compound & space group & functional & volume [Å³ per atom] \\
\hline
Cs2CaI4 & I4/mmm & PET-MAD-S 1.6 (machine-learned potential) & 52 \\